r2SCAN+rVV10 run on near-interface O dangling-bond defect (O bonded to two Hf) with additional H in a-HfO2/monolayer WS2, 1.2 Å into the a-HfO2 from interface 1 (remark: one site in one model; this method missed its lab check) finished: d(O-H), q = 0 = 0.965 Å, O-H stretch harmonic vibrational frequency in the 0 charge state = 3754 cm⁻¹, anharmonic O-H stretch vibration wavenumber, q = 0 = 3576 cm⁻¹, harmonic ν(O-D) at q = 0 = 2733 cm⁻¹, anharmonic O-D stretch wavenumber at charge state 0 = 2638 cm⁻¹